Simulation summary

crystal	case	method	remark	molecular E_ads, negative for exothermic adsorption [eV]
clean p(2×2)-reconstructed Si(100) surface with asymmetric dimers	B2H6 adsorbed, 1.18 nm² supercell	rev-vdW-DF2//r2SCAN+rVV10	this method missed its lab check on desorption	-0.39